Calculated properties

We ran BLYP on Al2GaPO7 (Cm) (remark: doubtful: it includes the strain energy of another functional's geometry) and found that its energy of mixing from Al3PO7 and Ga3PO7 in the R3m structure is 2.907 meV/atom.